Compound	Theory	Remark	Enthalpy barrier at 298 K with respect to the free reactants on the singlet potential energy surface [kJ mol⁻¹]
gas-phase ligand-exchange reaction NbF<sub>5</sub> + BBr<sub>3</sub> → NbBrF<sub>4</sub> + BBr<sub>2</sub>F	PBE0-D3(BJ)//ωB97X-D3(BJ)	not checked against measurements	2.6
gas-phase conversion of BH<sub>2</sub>CH<sub>3</sub> to BH<sub>3</sub> via protonolysis by H<sub>2</sub> with release of CH<sub>4</sub>	PBE0-D3(BJ)//ωB97X-D3(BJ)	the same calculation in ωB97M-V missed its lab check on activation energies	51.4